Simulation summary

formula  symmetry  method  volume [Å³/atom]
TiPdNi2Si4  Pm  PET-OMat-S (machine-learned potential)  13.9